Computed values

FeCo₅ (No. 123), (110)-oriented surface, thickness t = 6.9 Å by DFT (PBEsol) -> mean distance to the nearest neighbour 2.409 Å, distance between the film's outermost nuclei 5.290 Å, shortest distance between two atoms 2.390 Å
Sr₂Ir₂GaSi (No. 99), neutral iridium on the gallium site (Ir_Ga), 24-site supercell, all Δμ = 0 relative to the elemental phases by DFT (PBEsol) -> formation energy 1.94 eV
Bi₂O₂Te (No. 139), chlorine-on-tellurium substitution (Cl_Te), 1 in every 5 substituted by mBEEF (remark: doubtful: it includes the strain energy of another functional's geometry) -> substitution energy -1.20 eV
Al₈C₃N₄ (No. 166), selenium-on-carbon substitution (Se_C) (4-fold site), 1 in every 12 substituted by EV93 -> density of states within about 0.4 eV of the Fermi level 0.051 states/eV per atom
MnPd2In (Fm-3m), (110) surface, 8.9 Å film by HSE06 hybrid DFT -> net magnetic moment 1.19 μB per atom
Sc₃Hf₄Zr₄ (No. 71) by HSE03 -> theoretical band gap 0.00 eV
ordered PtSSe₀.₅Te₀.₅ (No. 8), neutral selenium on the tellurium site (Se_Te) (site 2 of 2), 36-atom supercell by DFT-LDA -> density of states within about 0.4 eV of the Fermi level 0.231 states/eV per atom
LaYGeSe (No. 160), (112̄0)-oriented surface, thickness t = 4.2 Å by DFT (PBEsol) -> surface energy 1.05 J/m²
ordered Hf₀.₅Zr₀.₅Sb₀.₅As₀.₅ (No. 187) by optB88-vdW -> density of states within about 0.4 eV of the Fermi level 0.319 states/eV per atom
HfTa2Te6 (C2/m) by r2SCAN meta-GGA -> density of states within about 0.2 eV of the Fermi level 0.534 states/eV per atom
Pb₃TeO₄I₂ (No. 38) by SevenNet-0 (machine-learned potential) -> shear modulus (Hill average) 14.33 GPa, Young's modulus (Hill average) 37.43 GPa, Poisson's ratio (Hill average) 0.306, longitudinal speed of sound in a polycrystal 2.610 km/s, transverse speed of sound in a polycrystal 1.381 km/s, elastic Debye temperature 160.3 K
FeCoB₂ (No. 38), chromium-on-iron substitution (Cr_Fe), 1 in every 6 substituted by DFT (PBEsol) -> density of states within about 0.4 eV of the Fermi level 0.760 states/eV per atom, spin polarisation near the Fermi level -15.09 %, net spin moment of the cell 4.589 μB, largest spin moment on one atom 0.890 μB
NbCo2Al3 (P4/mmm) by DFT (PBEsol) -> volume 12.9 Å³ per atom
ordered HfS₀.₅Te₁.₅ (No. 164) by r2SCAN+D3(BJ) -> formation energy -1.18 eV per atom
AlCu, (010) film, about 8 Å thick (on the ordered crystal's own axes), with In for the outermost Al by optB86b-vdW -> work function 4.40 eV
ordered Zr₀.₅Ti₀.₅Se₁.₅Te₀.₅ (No. 156), neutral tellurium on the titanium site (Te_Ti), 54-atom supercell by rVV10 -> density of states within about 0.4 eV of the Fermi level 0.321 states/eV per atom
Rb₂CaThSe₄ (No. 10), neutral interstitial thorium (Thᵢ), 32-site supercell, all Δμ = 0 relative to the elemental phases by PET-OMat-S (machine-learned potential) -> formation energy 3.38 eV
ScHfCo4 (F-43m), neutral Hf vacancy, 24-atom cell by r2SCAN meta-GGA -> density of states within about 0.4 eV of the Fermi level 0.876 states/eV per atom, spin polarisation near the Fermi level -50.14 %, net spin moment of the cell 17.51 μB, largest spin moment on one atom 1.650 μB
Hf₂Rh₂In (No. 127) by r2SCAN meta-GGA -> lattice constant a 7.581 Å, lattice constant c 3.193 Å, density 12.26 g/cm³, mean distance to the nearest neighbour 2.763 Å, shortest distance between two atoms 2.714 Å
ZrCoCu2 (I4/mmm) by PET-OMat-S (machine-learned potential) -> shear modulus (Hill average) 48.69 GPa, Young's modulus (Hill average) 131.5 GPa, elastic constant C11 192.1 GPa, elastic constant C12 153.8 GPa, elastic constant C13 105.9 GPa, elastic constant C33 207.8 GPa
L12 Pd₃Sn, calcium-on-tin substitution (Ca_Sn), 1 in every 8 substituted by AM05 -> theoretical gap between filled and empty levels 0.000 eV
CdGeTeO6 (P312), (11-20) surface, 7.6 Å film by r2SCAN meta-GGA -> mean distance to the nearest neighbour 1.891 Å, distance between the film's outermost nuclei 7.049 Å, shortest distance between two atoms 1.705 Å
Cd₆ZnS₄Se₃ (No. 160), arsenic-on-sulfur substitution (As_S) (site 3 of 4), 1 in every 12 substituted by r2SCAN meta-GGA -> theoretical widest gap near the Fermi level 0.969 eV, theoretical gap between filled and empty levels 0.000 eV
AgGa₂Al₃ (No. 12), (010)-oriented surface, thickness t = 4.3 Å by DFT-LDA (remark: doubtful: it includes the strain energy of another functional's geometry) -> surface energy 1.11 J/m²
GdFe₂B₂ (No. 139), (100)-oriented surface, thickness t = 3.6 Å by r2SCAN meta-GGA -> work function 2.90 eV
CoPt3 (Pm-3m), Pd substituting for Pt, 1 in 24 by HSE12s -> density of states within about 0.4 eV of the Fermi level 0.509 states/eV per atom, spin polarisation near the Fermi level -10.41 %, net spin moment of the cell 30.13 μB, largest spin moment on one atom 2.669 μB
V₇Ni (No. 139), copper-on-nickel substitution (Cu_Ni), 1 in every 4 substituted by HSE06 hybrid DFT -> density of states within about 0.4 eV of the Fermi level 0.768 states/eV per atom
CsCl-type NiMn, copper-on-manganese substitution (Cu_Mn), 1 in every 16 substituted by r2SCAN meta-GGA -> density of states within about 0.4 eV of the Fermi level 0.436 states/eV per atom, spin polarisation near the Fermi level -28.03 %, net spin moment of the cell 71.6 μB, largest spin moment on one atom 3.826 μB
CoPtPdNi (I-4m2), (100) surface, 3.8 Å film by DFT (PBEsol) -> net magnetic moment 0.89 μB per atom
Sr₃Cr₂O₈ (No. 5), (100)-oriented surface, thickness t = 8.6 Å by HSE06 hybrid DFT -> theoretical band gap 1.44 eV
Na₂AgCl₃ (No. 71), (010)-oriented surface, thickness t = 11.1 Å by HSEsol -> ionization potential 6.65 eV
Zr2Nb2C3 (C2/m) by PET-OMAD-S (machine-learned potential) (remark: without LO-TO splitting) -> highest zone-center phonon frequency 643 cm⁻¹